compound; symmetry; case; functional; remark; energy of formation [eV]
TaNiGe; #189; point defect Ni(Ta)⁰, 27-atom cell, μ_i = μ_i(pure element); DFT-HSE06; doubtful: it includes the strain energy of another functional's geometry; 0.52